Computed values

When a surface Rh atom (bonded to 9 Rh, and to Cl of the adsorbate; 0.1 Å above the adsorbate-free surface's top heavy atom; one of 2 alike) beside intact adsorbed SiMeCl3 on Rh(111) (clean surface) (areal coverage of 1.01 per square nanometer) is calculated with r2SCAN on r2SCAN+rVV10 geometries (remark: at best metastable, as a reacted form is lower), the Bader charge on Rh in the ground state is 0.01 e and the Bader charge on core-ionised Rh, counting the hole's positive charge is -0.10 e.